r2SCAN gives Y4TiN4 [I4/m] an energy of formation of -1.6 eV per atom.